DFT results

Calculations on PtS8Ti3 in R-3m (+3% biaxial strain parallel to (0001)) with rev-vdW-DF2 yield an energy relative to the unstrained cell of 13.19 meV/atom and a mean in-plane stress, positive in tension of 3.728 GPa.